Formula, Space group, System, Theory, Remark, ²⁷Al isotropic hyperfine coupling constant [MHz], ²⁷Al anisotropic hyperfine constant b (A∥ = a + 2b) [MHz]
wurtzite AlN, #186, "Ir_Al, charge +1, spin 1/2, about C1 symmetry, nucleus: Al with 4 N at 1.88 to 1.92 Å, 3.23 Å from the atom with the most spin", PBEsol on HSE06 geometries, the isotropic part lacks core polarization, 12.9, 1.05